Simulation summary

Na9SbP2 (Immm) by PBEsol -> mean separation ⟨d⟩ between antimony and its 8 closest neighbors 3.204 Å